Be2CsH5 (P4132) by r2SCAN shifted to the HSE06 gap -> refractive index at long wavelengths 1.71, electronic permittivity 2.91, refractive index at 589 nm 1.73, Abbe number 37, onset of direct absorption at 1 per μm 6.39 eV, calculated onset above band gap 0.04 eV